NbMo3S2Se6 (P3m1) was studied in HSE06+D3(BJ), where its density of states within about 0.4 eV of the Fermi level equals 0.159 states/eV per atom.
Within DFT (LDA), Co₂NiRh (Pmm2) (under biaxial strain of -0.75% in the (001) plane) is found to have a net moment of 1.09 μB per atom.
Within MS0, Nb₂Rh₂SbTl (I-42d) is found to have a mean electron mass of 0.35 electron masses.
Al₆FeGa₂ (P-62m) (up-up-down magnetic order) was studied in PBEsol+SOC, where its net moment equals 0.01 μB per atom.
GaMn₅ (Cmmm) (under biaxial strain of +1% in the (001) plane) was studied in DFT-PBEsol, where its lattice constant a equals 3.855 Å, its lattice constant b equals 9.246 Å, its lattice constant c equals 3.784 Å, its density equals 8.480 g/cm³, its mean distance to the nearest neighbour equals 2.378 Å and its shortest distance from Ga to its first shell of neighbours equals 2.510 Å.
Within DFT-PBEsol, Fe4PtNi (P6/mmm) (+2% biaxial strain in the (0001) plane, other dimensions held) is found to have a density of states within about 0.2 eV of the Fermi level of 1.388 states/eV per atom, a spin polarisation near the Fermi level of 18.43 %, a largest spin moment on one atom of 2.048 μB, an orbital moment of the most magnetic element of 0.065 μB, an energy relative to the unstrained cell of 13.34 meV/atom and a mean in-plane stress, positive in tension of 8.754 GPa.
Within DFT-PBEsol, CdCo (P6/mmm) (up-up-down magnetic order) (remark: doubtful) is found to have a net moment of 0.14 μB per atom.
Within r2SCAN+D3(BJ), ordered In₀.₇₅Ga₀.₂₅Se₀.₇₅S₀.₂₅ (R3m) (sheared by +1.2% between the [11-20] and [0001] axes) is found to have a hole mass (harmonic mean over directions) of 0.267 m_e, an energy relative to the unstrained cell of 0.101 meV/atom and a shear stress of 0.105 GPa.
RbIn2TiCl6 (R3) (+0.75% biaxial strain in the (0001) plane) was studied in MACE-MPA-0 (machine-learned potential), where its volume equals 33.1 Å³ per atom.
Within v2-sregTM, CV₂ (P-3m1) (under biaxial strain of -2% in the (11-20) plane) is found to have a mean Fermi velocity of 2.288 10⁵ m/s.
Within HISS, BaCr₂O₅ (Pmmn) (+1.5% [001] uniaxial strain) (remark: doubtful: the result may have an error that comes from the set-up or the analysis) is found to have a largest spin moment on one atom of 1.657 μB.
Within r2SCAN+SOC, CrMnW₂ (Fm-3m) (cell parameters taken from Nb₂CrMn) is found to have a net moment of 0.45 μB per atom.